Calculated properties

formula, space group, system, theory, electron affinity [eV]
CuScS2(10-12) surface, P3m1, "S-terminated, with Cu beneath, from the bulk band edges", r2SCAN, 3.90